According to r²SCAN, beryllium [P6$_3$/mmc] has a c-axis resistivity–mean free path product of 25.10 10⁻¹⁶ Ω m².
At the GGA-PBEsol level, famatinite-type InGa3P4 [I-42m] (remark: without LO-TO splitting) shows a maximum zone-center phonon frequency (no LO-TO splitting) of 381 cm^-1.
At the GGA-PBEsol level, VGeSi [I4mm] (on the lattice of WGeSi) shows a density of states within about 0.2 eV of the Fermi energy of 0.442 states/eV per atom, a mean Fermi speed of 4.785 10⁵ m/s, a free-carrier plasma energy averaged over all directions of 4.565 eV, a ħω_p,ab of 4.845 eV, a bare c-axis plasma frequency ω$_p$,c of 3.949 eV and a ρ × λ (directional average) of 12.43 10⁻¹⁶ Ω m².
According to WC, NaCl-type barium telluride (+1.5% strain along the [110] axis, no transverse cell relaxation) has a direction-averaged hole mass m$_h$ (harmonic mean) of 0.374 m₀.